| formula | space group | system | theory | remark | result |
|---|---|---|---|---|---|
| Ti(CH3CH(CH3)O)(CH3C(CH3)O) adsorbed on Si-terminated C49-TiSi2(021) (axes a < c < b) | - | - | rev-vdW-DF2 | the surface itself rearranges | net Bader charge of the adsorbate -0.21 e; work function change upon adsorption at one adsorbate per 1.36 nm² -0.96 eV; wavenumber of the stiffest harmonic adsorbate mode 3022 cm^-1 |
| polar o-Hf0.5Zr0.5O2 with 12.5% of the cations replaced by Ti | - | (001) film at +2% biaxial strain, one quasi-random Hf14Zr14Ti4O64 cell, single domain, axis 1 the long one and 3 along the polarization as counted from fluorite | r2SCAN+rVV10 | not checked against measurements | stiffness tensor element c44 79 GPa; stiffness tensor element c55 37 GPa; stiffness tensor element c66 90 GPa |
| reaction CHCHC* → C2H2* + C* on Ni/Si-terminated NiSi(010) (axes b < a < c) | - | - | harmonic transition-state theory on RPBE//rev-vdW-DF2 | the barrier may be too low, as DFT didn't follow the whole path | log10(k1/s⁻¹), forward step, T = 200 °C -0.6; log10(k1/s⁻¹), forward step, T = 300 °C 1.8; log10(k1/s⁻¹), forward step, T = 400 °C 3.5; base-10 logarithm of the per-site reverse rate constant in s⁻¹ at 300 °C and unit coverages 5.4 |
| amorphous InGaZnO4 generated with a cooling rate of 3 K/ps | - | O atom (bonded to 1 In and 2 Ga; 2.94 Å from the defect) at an O vacancy holding one H (charge +1; as H on metal; the missing O was bonded to 3 In; nearest metals In at 2.1 Å, In at 2.1 Å, In at 2.2 Å, Zn at 2.9 Å and Ga at 3.4 Å) | DFT (r2SCAN) | not checked against measurements; a learned potential made the glass; without the cell's charged background, about 0.2 eV higher per unit of positive charge; with the core hole its sign may differ | initial-state O 1s core-level binding energy shift relative to the O average in the defect-free film 0.77 eV; initial-state O 1s core-level binding energy shift relative to the same atom in the defect-free structure 0.15 eV |
| GaAs | P63mc | slip by 1/3[1-100] on (0001), in the glide set | HSE06 on r2SCAN geometries | not checked against measurements | unstable SFE with out-of-plane relaxation only 1326 mJ/m²; generalised stacking fault energy at complete slip, with relaxation restricted to the normal direction -31.2 mJ/m² |
| diamond cubic silicon | Fd-3m, No. 227 | substitutional B impurity, charge -1 | DFT-PBEsol | - | B self-force constant (same in all directions) 13.1 eV/Å² |
| amorphous multicomponent oxide with In, Ga and Zn cations in a mole ratio of 4:2:3 | - | O atom (neighbours Zn at 1.89 Å (which has 4 O), In at 2.07 Å (4 O), In at 2.15 Å (6 O); 2.56 Å from the defect) at interstitial H (charge -1; as H on metal; nearest metals In at 1.8 Å, In at 2.0 Å, Ga at 2.8 Å, Zn at 3.3 Å and Zn at 3.4 Å) | DFT (r2SCAN) | such values missed their lab check; a learned potential made the glass; usually not the lowest form at this charge; includes a lasting rearrangement of the glass | ¹⁷O quadrupolar coupling constant C_Q 4.21 MHz; ηQ 0.05 |
| amorphous SiO2 with 4.1 OH per nm² | - | O atom (in a molecule with no bond to the surface; bonded to C and Si; accepting an H bond from O) of intact adsorbed (3-aminopropyl)triethoxysilane, coverage 0.69 per nm² | HSE06 ΔSCF on r2SCAN+rVV10 geometries | its lab check passed, but had no case like this; one small patch, and a learned potential made the glass; the surface is metastable, as it has a lower form | O 1s core-electron binding energy (CEBE) from the adsorbate-free substrate's vacuum level on a scale anchored to one measured line 538.30 eV; oxygen 1s core-electron binding energy shift (ΔCEBE) from the same level in the substrate 0.13 eV |
| clean Co(0001) single-crystal surface | - | ordered monolayer of the alcohol C4H10O (R-OH → RO* + ½ H2, R = butyl), 5.44 molecules per nm², 2 per cell | rev-vdW-DF2 | this kind of calculation missed its lab check | monolayer thickness (top atom of the uncoated surface to top atom of the molecules, excluding H) 6.1 Å |
| YNiAl3 | Pnma | r2SCAN structure, axes b < a < c | r2SCAN + Boltzmann transport with a constant mean free path | not checked against measurements | three-axis-averaged transverse orbital Δρ/ρ(0) at Bℓ = 100 T nm (ℓ the mean free path) 2.0 %; three-axis-averaged transverse orbital Δρ/ρ(0) at Bℓ = 1000 T nm (ℓ the mean free path) 44 %; three-axis-averaged longitudinal orbital magnetoresistance at Bλ = 100 T·nm 0.67 %; three-axis-averaged longitudinal orbital magnetoresistance at Bλ = 1000 T·nm 12 % |
| uncovered (111) face of rhodium | - | surface Rh atom (bonded to 9 Rh, and to Cl of the adsorbate; level with the adsorbate-free surface's top heavy atom; one of 6 alike) beside the adsorbed product of the step MoO2Cl* → MoO2* + Cl* (earlier: MoO2Cl2 dissociates at its bond to Cl), coverage 1.01 per nm² | PBEsol ΔSCF on r2SCAN+rVV10 geometries | its lab check passed, but had no case like this; the product may have lower forms | BE(Rh 3d5/2) relative to the Fermi edge with single-line experimental calibration 306.91 eV; rhodium 3d5/2 core-electron binding energy shift (ΔCEBE) from the same level in the substrate -0.31 eV |
| hcp Ru(0001) / B20 PdAl(001) junction | - | listed from the bottom up, matched at 15:4 surface cells, strained by up to 1%, each crystal's close-packed rows turned from the last one's by 7° | RPBE | the same calculation in r2SCAN missed its lab check; an idealized interface | Ru/PdAl work of adhesion, Ru lower and PdAl upper 2.40 J/m2 |